gas-phase reaction WCl6 + H2O → WCl5(OH) + HCl by transition-state theory on ωB97M(2)//PBE0-D3(BJ) (remark: not checked against measurements; the barrier from the reactants' complex may be much higher) => log10(k_obs/s⁻¹) under pseudo-first-order conditions, 100 Pa co-reactant, 200 °C -6.3, log10(k_obs/s⁻¹) under pseudo-first-order conditions, 100 Pa co-reactant, 300 °C -4.6, log10(k_obs/s⁻¹) under pseudo-first-order conditions, 100 Pa co-reactant, 400 °C -3.4
gas-phase reaction Si(OMe)4 + H2O → Si(OH)(OMe)3 + MeOH by transition-state theory on PBE0-D3(BJ) (remark: not checked against measurements; the barrier from the reactants' complex may be much higher) => log10(k_obs/s⁻¹) under pseudo-first-order conditions, 100 Pa co-reactant, 200 °C -7.8, log10(k_obs/s⁻¹) under pseudo-first-order conditions, 100 Pa co-reactant, 300 °C -6.1, log10(k_obs/s⁻¹) under pseudo-first-order conditions, 100 Pa co-reactant, 400 °C -4.8
the gas-phase reaction Pt(acac)2 + H2 → PtH(acac) + Hacac, acac: acetylacetonato by transition-state theory on ωB97M-V//PBE0-D3(BJ) (remark: not checked against measurements; the saddle lies below the separated products; oxidative addition wasn't searched) => log10(k_obs/s⁻¹) under pseudo-first-order conditions, 100 Pa co-reactant, 200 °C -9.2, log10(k_obs/s⁻¹) under pseudo-first-order conditions, 100 Pa co-reactant, 300 °C -6.5, log10(k_obs/s⁻¹) under pseudo-first-order conditions, 100 Pa co-reactant, 400 °C -4.7
gas-phase reaction Ge2H6 + HF → GeH3F + GeH4 by transition-state theory on ωB97M(2)//PBE0-D3(BJ) (remark: not checked against measurements; the barrier from the reactants' complex may be much higher) => log10(k_obs/s⁻¹) under pseudo-first-order conditions, 100 Pa co-reactant, 200 °C -16.6, log10(k_obs/s⁻¹) under pseudo-first-order conditions, 100 Pa co-reactant, 300 °C -13.0, log10(k_obs/s⁻¹) under pseudo-first-order conditions, 100 Pa co-reactant, 400 °C -10.4
gas-phase reaction ZnBr2 + H2O → ZnBr(OH) + HBr by transition-state theory on ωB97M-V (remark: not checked against measurements; the saddle lies below the separated products; the barrier from the reactants' complex may be much higher) => log10(k_obs/s⁻¹) under pseudo-first-order conditions, 100 Pa co-reactant, 200 °C -4.0, log10(k_obs/s⁻¹) under pseudo-first-order conditions, 100 Pa co-reactant, 300 °C -2.6, log10(k_obs/s⁻¹) under pseudo-first-order conditions, 100 Pa co-reactant, 400 °C -1.5
gas-phase reaction Pt(MeCp)Me3 + NH3 → PtMe3(NH2) + MeCpH by transition-state theory on ωB97M(2)//PBE0-D3(BJ) (remark: not checked against measurements; the saddle lies below the separated products; the barrier from the reactants' complex may be much higher) => log10(k_obs/s⁻¹) under pseudo-first-order conditions, 100 Pa co-reactant, 200 °C -12.4, log10(k_obs/s⁻¹) under pseudo-first-order conditions, 100 Pa co-reactant, 300 °C -9.9, log10(k_obs/s⁻¹) under pseudo-first-order conditions, 100 Pa co-reactant, 400 °C -8.2
gas-phase reaction Co(MeCp)(chd) + NH3 → Co(NH2)(chd) + MeCpH, chd: 1,3-cyclohexadiene by transition-state theory on ωB97M(2)//PBE0-D3(BJ) (remark: not checked against measurements; the saddle lies below the separated products; far from the other functionals; a ground state's spin is unsure; the products need a change of spin; the barrier from the reactants' complex may be much higher) => log10(k_obs/s⁻¹) under pseudo-first-order conditions, 100 Pa co-reactant, 200 °C -30.4, log10(k_obs/s⁻¹) under pseudo-first-order conditions, 100 Pa co-reactant, 300 °C -23.4, log10(k_obs/s⁻¹) under pseudo-first-order conditions, 100 Pa co-reactant, 400 °C -19.4
gas-phase reaction Si(OEt)4 + H2O → Si(OH)(OEt)3 + EtOH by transition-state theory on r2SCAN-D4//PBE0-D3(BJ) (remark: not checked against measurements; the barrier from the reactants' complex may be much higher) => log10(k_obs/s⁻¹) under pseudo-first-order conditions, 100 Pa co-reactant, 200 °C -7.0, log10(k_obs/s⁻¹) under pseudo-first-order conditions, 100 Pa co-reactant, 300 °C -5.4, log10(k_obs/s⁻¹) under pseudo-first-order conditions, 100 Pa co-reactant, 400 °C -4.3
gas-phase reaction Zr(NMe2)4 + H2S → Zr(NMe2)3(SH) + HNMe2 by transition-state theory on PBE0-D3(BJ) (remark: not checked against measurements; the reactants first form a complex; the barrier from the reactants' complex may be much higher) => log10(k_obs/s⁻¹) under pseudo-first-order conditions, 100 Pa co-reactant, 200 °C 3.4, log10(k_obs/s⁻¹) under pseudo-first-order conditions, 100 Pa co-reactant, 300 °C 3.2, log10(k_obs/s⁻¹) under pseudo-first-order conditions, 100 Pa co-reactant, 400 °C 3.1
gas-phase reaction Sn(OMe)4 + NH3 → Sn(NH2)(OMe)3 + MeOH by transition-state theory on ωB97M-V//PBE0-D3(BJ) (remark: not checked against measurements; the saddle lies below the separated products; the reactants first form a complex; the barrier from the reactants' complex may be much higher) => log10(k_obs/s⁻¹) under pseudo-first-order conditions, 100 Pa co-reactant, 200 °C 1.6, log10(k_obs/s⁻¹) under pseudo-first-order conditions, 100 Pa co-reactant, 300 °C 1.7, log10(k_obs/s⁻¹) under pseudo-first-order conditions, 100 Pa co-reactant, 400 °C 1.9
gas-phase reaction InMe2(dmp) + NH3 → InMe2(NH2) + NMe2Pr, dmp: 3-dimethylaminopropyl by transition-state theory on ωB97M(2)//PBE0-D3(BJ) (remark: not checked against measurements; the barrier from the reactants' complex may be much higher) => log10(k_obs/s⁻¹) under pseudo-first-order conditions, 100 Pa co-reactant, 200 °C -10.8, log10(k_obs/s⁻¹) under pseudo-first-order conditions, 100 Pa co-reactant, 300 °C -8.5, log10(k_obs/s⁻¹) under pseudo-first-order conditions, 100 Pa co-reactant, 400 °C -6.9
the gas-phase reaction RuCpEt(CO)2 + H2O → RuEt(OH)(CO)2 + CpH by transition-state theory on CCSD(T)//PBE0-D3(BJ) (remark: not checked against measurements; the saddle lies below the separated products; the barrier from the reactants' complex may be much higher) => log10(k_obs/s⁻¹) under pseudo-first-order conditions, 100 Pa co-reactant, 200 °C -14.2, log10(k_obs/s⁻¹) under pseudo-first-order conditions, 100 Pa co-reactant, 300 °C -11.3, log10(k_obs/s⁻¹) under pseudo-first-order conditions, 100 Pa co-reactant, 400 °C -9.3
gas-phase reaction Ru(MeCp)(dmpd) + H2 → Ru(MeCp)H + Hdmpd, dmpd: 2,4-dimethylpentadienyl by transition-state theory on ωB97M(2)//PBE0-D3(BJ) (remark: not checked against measurements; the saddle lies below the separated products; oxidative addition wasn't searched) => log10(k_obs/s⁻¹) under pseudo-first-order conditions, 100 Pa co-reactant, 200 °C -21.6, log10(k_obs/s⁻¹) under pseudo-first-order conditions, 100 Pa co-reactant, 300 °C -15.7, log10(k_obs/s⁻¹) under pseudo-first-order conditions, 100 Pa co-reactant, 400 °C -11.7
gas-phase reaction ZrBr4 + NH3 → ZrBr3(NH2) + HBr by transition-state theory on r2SCAN-D4//PBE0-D3(BJ) (remark: not checked against measurements; the saddle lies below the separated products; the barrier from the reactants' complex may be much higher) => log10(k_obs/s⁻¹) under pseudo-first-order conditions, 100 Pa co-reactant, 200 °C -4.4, log10(k_obs/s⁻¹) under pseudo-first-order conditions, 100 Pa co-reactant, 300 °C -3.0, log10(k_obs/s⁻¹) under pseudo-first-order conditions, 100 Pa co-reactant, 400 °C -2.0
gas-phase reaction SiH3(NSi2H6) + HF → SiH3F + disilazane, NSi2H6: disilylamido by transition-state theory on PBE0-D3(BJ) (remark: not checked against measurements; the barrier from the reactants' complex may be much higher) => log10(k_obs/s⁻¹) under pseudo-first-order conditions, 100 Pa co-reactant, 200 °C -3.1, log10(k_obs/s⁻¹) under pseudo-first-order conditions, 100 Pa co-reactant, 300 °C -2.1, log10(k_obs/s⁻¹) under pseudo-first-order conditions, 100 Pa co-reactant, 400 °C -1.3
gas-phase reaction GeEt4 + H2S → GeEt3(SH) + C2H6 by transition-state theory on ωB97M-V//PBE0-D3(BJ) (remark: not checked against measurements; the barrier from the reactants' complex may be much higher) => log10(k_obs/s⁻¹) under pseudo-first-order conditions, 100 Pa co-reactant, 200 °C -18.7, log10(k_obs/s⁻¹) under pseudo-first-order conditions, 100 Pa co-reactant, 300 °C -14.9, log10(k_obs/s⁻¹) under pseudo-first-order conditions, 100 Pa co-reactant, 400 °C -12.2
gas-phase reaction RhCl(CO)2 + H2 → RhH(CO)2 + HCl by transition-state theory on CCSD(T)//PBE0-D3(BJ) (remark: not checked against measurements; the saddle lies below the separated products; a lower saddle may have been missed; oxidative addition wasn't searched) => log10(k_obs/s⁻¹) under pseudo-first-order conditions, 100 Pa co-reactant, 200 °C 0.1, log10(k_obs/s⁻¹) under pseudo-first-order conditions, 100 Pa co-reactant, 300 °C 1.6, log10(k_obs/s⁻¹) under pseudo-first-order conditions, 100 Pa co-reactant, 400 °C 2.1
gas-phase reaction Mo(EtCp)2H2 + H2 → Mo(EtCp)H3 + EtCpH by transition-state theory on ωB97M-V//PBE0-D3(BJ) (remark: not checked against measurements; the saddle lies below the separated products; unsure, as CCSD(T) disagrees; a ground state's spin is unsure; the products need a change of spin; oxidative addition wasn't searched) => log10(k_obs/s⁻¹) under pseudo-first-order conditions, 100 Pa co-reactant, 200 °C -28.3, log10(k_obs/s⁻¹) under pseudo-first-order conditions, 100 Pa co-reactant, 300 °C -22.7, log10(k_obs/s⁻¹) under pseudo-first-order conditions, 100 Pa co-reactant, 400 °C -18.7
gas-phase reaction NbH5 + NH3 → NbH4(NH2) + H2 by transition-state theory on CCSD(T)//ωB97M-V (remark: not checked against measurements; the reactants first form a complex; the barrier from the reactants' complex may be much higher) => log10(k_obs/s⁻¹) under pseudo-first-order conditions, 100 Pa co-reactant, 300 °C 6.9, log10(k_obs/s⁻¹) under pseudo-first-order conditions, 100 Pa co-reactant, 400 °C 6.3
gas-phase reaction Ag(Me-amd) + H2O → Ag(OH) + HMe-amd, Me-amd: N,N'-dimethylacetamidinato by transition-state theory on CCSD(T)//PBE0-D3(BJ) (remark: not checked against measurements; the saddle lies below the separated products; the reactants first form a complex; the barrier from the reactants' complex may be much higher) => log10(k_obs/s⁻¹) under pseudo-first-order conditions, 100 Pa co-reactant, 200 °C 1.3, log10(k_obs/s⁻¹) under pseudo-first-order conditions, 100 Pa co-reactant, 300 °C 2.4, log10(k_obs/s⁻¹) under pseudo-first-order conditions, 100 Pa co-reactant, 400 °C 3.2
the gas-phase reaction GaH3 + NH3 → GaH2(NH2) + H2 by transition-state theory on PBE0-D3(BJ) (remark: not checked against measurements; the barrier from the reactants' complex may be much higher) => log10(k_obs/s⁻¹) under pseudo-first-order conditions, 100 Pa co-reactant, 200 °C -2.7, log10(k_obs/s⁻¹) under pseudo-first-order conditions, 100 Pa co-reactant, 300 °C -1.6, log10(k_obs/s⁻¹) under pseudo-first-order conditions, 100 Pa co-reactant, 400 °C -0.8
gas-phase reaction Co(acac)(CO)2 + H2 → CoH(CO)2 + Hacac, acac: acetylacetonato by transition-state theory on ωB97M(2)//PBE0-D3(BJ) (remark: not checked against measurements; the saddle lies below the separated products; a ground state's spin is unsure; oxidative addition wasn't searched) => log10(k_obs/s⁻¹) under pseudo-first-order conditions, 100 Pa co-reactant, 200 °C -9.9, log10(k_obs/s⁻¹) under pseudo-first-order conditions, 100 Pa co-reactant, 300 °C -6.3, log10(k_obs/s⁻¹) under pseudo-first-order conditions, 100 Pa co-reactant, 400 °C -3.8
the gas-phase reaction Zn(OiPr)2 + HF → ZnF(OiPr) + iPrOH by transition-state theory on CCSD(T)//PBE0-D3(BJ) (remark: not checked against measurements; the saddle lies below the separated products; the reactants first form a complex; the barrier from the reactants' complex may be much higher) => log10(k_obs/s⁻¹) under pseudo-first-order conditions, 100 Pa co-reactant, 300 °C 6.9, log10(k_obs/s⁻¹) under pseudo-first-order conditions, 100 Pa co-reactant, 400 °C 6.2
gas-phase reaction YCp3 + H2O → YCp2(OH) + CpH by transition-state theory on ωB97M(2)//PBE0-D3(BJ) (remark: not checked against measurements; the saddle lies below the separated products; the barrier from the reactants' complex may be much higher) => log10(k_obs/s⁻¹) under pseudo-first-order conditions, 100 Pa co-reactant, 200 °C 0.9, log10(k_obs/s⁻¹) under pseudo-first-order conditions, 100 Pa co-reactant, 300 °C 1.3, log10(k_obs/s⁻¹) under pseudo-first-order conditions, 100 Pa co-reactant, 400 °C 1.6
the gas-phase reaction BMe3 + NH3 → BMe2(NH2) + CH4 by transition-state theory on ωB97M(2)//PBE0-D3(BJ) (remark: not checked against measurements; the barrier from the reactants' complex may be much higher) => log10(k_obs/s⁻¹) under pseudo-first-order conditions, 100 Pa co-reactant, 200 °C -9.3, log10(k_obs/s⁻¹) under pseudo-first-order conditions, 100 Pa co-reactant, 300 °C -7.3, log10(k_obs/s⁻¹) under pseudo-first-order conditions, 100 Pa co-reactant, 400 °C -5.8
gas-phase reaction SiI4 + HF → SiFI3 + HI by transition-state theory on ωB97M(2)//PBE0-D3(BJ) (remark: not checked against measurements; the barrier from the reactants' complex may be much higher) => log10(k_obs/s⁻¹) under pseudo-first-order conditions, 100 Pa co-reactant, 200 °C -10.6, log10(k_obs/s⁻¹) under pseudo-first-order conditions, 100 Pa co-reactant, 300 °C -8.1, log10(k_obs/s⁻¹) under pseudo-first-order conditions, 100 Pa co-reactant, 400 °C -6.3
gas-phase reaction AsH2(tBu) + NH3 → AsH2(NH2) + isobutane by transition-state theory on ωB97M(2)//PBE0-D3(BJ) (remark: not checked against measurements; the barrier from the reactants' complex may be much higher) => log10(k_obs/s⁻¹) under pseudo-first-order conditions, 100 Pa co-reactant, 200 °C -27.8, log10(k_obs/s⁻¹) under pseudo-first-order conditions, 100 Pa co-reactant, 300 °C -22.5, log10(k_obs/s⁻¹) under pseudo-first-order conditions, 100 Pa co-reactant, 400 °C -18.7
gas-phase reaction Li(iPr-amd) + H2O → Li(OH) + HiPr-amd, iPr-amd: N,N'-diisopropylacetamidinato by transition-state theory on ωB97M-V//PBE0-D3(BJ) (remark: not checked against measurements; the saddle lies below the separated products; the reactants first form a complex; the barrier from the reactants' complex may be much higher) => log10(k_obs/s⁻¹) under pseudo-first-order conditions, 100 Pa co-reactant, 200 °C 3.9, log10(k_obs/s⁻¹) under pseudo-first-order conditions, 100 Pa co-reactant, 300 °C 4.5, log10(k_obs/s⁻¹) under pseudo-first-order conditions, 100 Pa co-reactant, 400 °C 4.9
gas-phase reaction Te(SiMe3)2 + NH3 → Te(SiMe3)(NH2) + SiHMe3 by transition-state theory on ωB97M-V//PBE0-D3(BJ) (remark: not checked against measurements; the barrier from the reactants' complex may be much higher) => log10(k_obs/s⁻¹) under pseudo-first-order conditions, 100 Pa co-reactant, 200 °C -32.1, log10(k_obs/s⁻¹) under pseudo-first-order conditions, 100 Pa co-reactant, 300 °C -25.9, log10(k_obs/s⁻¹) under pseudo-first-order conditions, 100 Pa co-reactant, 400 °C -21.6
gas-phase reaction IrI3 + NH3 → IrI2(NH2) + HI by transition-state theory on CCSD(T)//PBE0-D3(BJ) (remark: not checked against measurements; a ground state's spin is unsure; the program warned about an electronic state; the products need a change of spin; the barrier from the reactants' complex may be much higher) => log10(k_obs/s⁻¹) under pseudo-first-order conditions, 100 Pa co-reactant, 200 °C 1.6, log10(k_obs/s⁻¹) under pseudo-first-order conditions, 100 Pa co-reactant, 300 °C 1.8, log10(k_obs/s⁻¹) under pseudo-first-order conditions, 100 Pa co-reactant, 400 °C 2.0
gas-phase reaction Si(OMe)4 + H2S → Si(OMe)3(SH) + MeOH by transition-state theory on CCSD(T)//PBE0-D3(BJ) (remark: not checked against measurements; the barrier from the reactants' complex may be much higher) => log10(k_obs/s⁻¹) under pseudo-first-order conditions, 100 Pa co-reactant, 200 °C -13.1, log10(k_obs/s⁻¹) under pseudo-first-order conditions, 100 Pa co-reactant, 300 °C -10.4, log10(k_obs/s⁻¹) under pseudo-first-order conditions, 100 Pa co-reactant, 400 °C -8.5
gas-phase reaction IrCp(C2H4)2 + NH3 → Ir(NH2)(C2H4)2 + CpH by transition-state theory on r2SCAN-D4//PBE0-D3(BJ) (remark: not checked against measurements; the saddle lies below the separated products; the barrier from the reactants' complex may be much higher) => log10(k_obs/s⁻¹) under pseudo-first-order conditions, 100 Pa co-reactant, 200 °C -13.6, log10(k_obs/s⁻¹) under pseudo-first-order conditions, 100 Pa co-reactant, 300 °C -9.7, log10(k_obs/s⁻¹) under pseudo-first-order conditions, 100 Pa co-reactant, 400 °C -8.0